First-principles data

At the r2SCAN level, Sc6GeSe3S2 [#12] shows an ε2 at 0.5 eV excluding the intraband (Drude) term of 15, an ε2 at 0.75 eV excluding the intraband (Drude) term of 6.5, an ε2 at 1 eV excluding the intraband (Drude) term of 16, an ε2 at 1.25 eV excluding the intraband (Drude) term of 7.5, an ε2 at 1.5 eV excluding the intraband (Drude) term of 4.9 and an ε2 at 2 eV excluding the intraband (Drude) term of 5.4.

According to r2SCAN, K2B4O9H4 [#60] has an occupation n_2p per O atom of 5.0 and an O 2p-band center vs. VBM (occupied states) of -2.85 eV.

At the r2SCAN level, Zn4CuMg8 [#87] shows a perceptual lightness L* of 95, a CIELAB red-green coordinate a* of 0.00, a colour coordinate b* of 1 and a C*ab of 1.

According to r2SCAN shifted to the HSE06 gap, rubidium scandium double tungstate [#164] has a refractive index in the long-wavelength limit of 1.77, an electronic dielectric constant of 3.12, a real part of the complex refractive index at 589 nm of 1.80, a Δn (long-wavelength limit) of 0.037, a Δn at 589 nm of 0.038 and an Abbe no. of 37.

At the HSE06 level, PdLiCl4 [#2] shows a maximum absolute site-projected moment within Pd spheres of 0.57 Bohr magnetons and a maximum absolute site-projected moment within Cl spheres of 0.16 Bohr magnetons.

According to r2SCAN, Ga5Ir6Mg [#65] has a ρ × λ (worst axis) of 25.0 ×10⁻¹⁶ Ω m².

At the r2SCAN level, ZrGa2Sr3O8 [#164] shows a calculated density of 5.11 g/cm^3.

At the r2SCAN+U level, Ba2NiO6H6 [#14] shows an antiferromagnetic ordering temperature of 2.8 K, a TMF of 4.2 K, a θCW of -7.6 K, a magnon band width of 1.5 meV, a fastest spin-wave speed of 0.97 km s⁻¹ and a minimum spin-wave velocity of 0.45 km s⁻¹.

According to r2SCAN, PtNa2S2 [#36] has a conduction-band effective mass of 0.67 m0.

According to r2SCAN, Pt2Sr3Ge2 [#71] has an ε2 at 3 eV excluding the intraband (Drude) term of 7.6 and an ε2 at 5 eV excluding the intraband (Drude) term of 5.0.

At the r2SCAN level, Pd3Au2Sn [Cmmm] shows a plasma energy of 5.25 eV, an rms band velocity at the Fermi level of 7.54 ×10⁵ m/s, an electrical resistivity times electron MFP of 14.2 ×10⁻¹⁶ Ω m², a lowest Drude plasma frequency of 4.69 eV, a largest principal value of ωp of 5.90 eV and a product of resistivity and electron mean free path along the most favourable axis of 11.1 ×10⁻¹⁶ Ω m².

At the r2SCAN+rVV10 level, ZrPoO [#129] shows an effective mass of conduction electrons within the a–b plane of 1.0 m0 and a conduction-band effective mass along c of 3.5 m0.